Task: estimate the MACE-MPA-0 (machine-learned potential) result for Nb on the Ti site (site 3 of 3) in TaTi3CrC5 (R3m) (site fraction 1/12).
Answer: substitution energy 0.72 eV

Task: estimate the r²SCAN result for B on the C site in Al2Ta3C (P4132) (site fraction 1/4).
Answer: substitution energy 0.57 eV

Q: What does LDA give for Bi substituting for Mo (site 1 of 2) in WMoSeTe3 (P3m1) (1 in 6) (remark: doubtful: it includes the strain energy of another functional's geometry)?
A: The substitution energy is 3.71 eV.

Q: What does PET-MAD-S 1.6 (machine-learned potential) give for Sn substituting for As (site 2 of 2) in Sc8As3Se4 (C2/m) (1 in 6)?
A: The substitution energy is 2.31 eV.

Q: What does r²SCAN give for Se on the P site in ordered InP0.4As0.2Sb0.4 (Cm) (site fraction 1/6) (remark: doubtful)?
A: The substitution energy is -0.01 eV.

Q: What does optB88-vdW give for Li on the Cu site in CuAu-ordered InCuS2 (P-4m2) (site fraction 1/8) (remark: doubtful: it includes the strain energy of another functional's geometry)?
A: The substitution energy is -1.92 eV.

Task: estimate the PET-OMAD-S (machine-learned potential) result for W on the Ta site in FeTaSi (Pnma) (site fraction 1/8).
Answer: substitution energy 0.86 eV

Q: What does LDA give for As on the S site (site 2 of 3) in CdAg2GeS4 (Pmn21) (site fraction 1/16) (remark: doubtful: it includes the strain energy of another functional's geometry)?
A: The substitution energy is 1.66 eV.

Q: What does r²SCAN give for In substituting for Si (next to 9 Si, 4 Ti and 1 W) in Ti3WSi8 (C222) (1 in 16)?
A: The substitution energy is 1.63 eV.

Q: What does r²SCAN give for Na on the K site in KBrF6 (R-3m) (site fraction 1/8)?
A: The substitution energy is 0.85 eV.

Task: estimate the r²SCAN+SOC result for Pd on the Pt site (9-fold site) in NiPt2HfSi4 (Pm) (site fraction 1/8) (remark: doubtful: it includes the strain energy of another functional's geometry).
Answer: substitution energy 0.38 eV

Q: What does GGA-PBEsol give for Sb on the Si site in In6ZnSiN8 (P-42m) (site fraction 1/4) (remark: doubtful)?
A: The substitution energy is 3.98 eV.

Task: estimate the GGA-PBEsol result for Au substituting for Si in Fe3Si (Fm-3m) (1 in 8).
Answer: substitution energy 2.94 eV

Q: What does MACE-MPA-0 (machine-learned potential) give for Al on the Fe site in PtFeHf4 (P4/mcc) (site fraction 1/4)?
A: The substitution energy is 0.31 eV.

Task: estimate the r²SCAN+rVV10 result for Al on the Ge site in ZrBaGeO5 (C2/c) (site fraction 1/4).
Answer: substitution energy -1.06 eV

Task: estimate the HSE result for Ir on the Ru site in Al2Ru3La5 (I213) (site fraction 1/12).
Answer: substitution energy -0.99 eV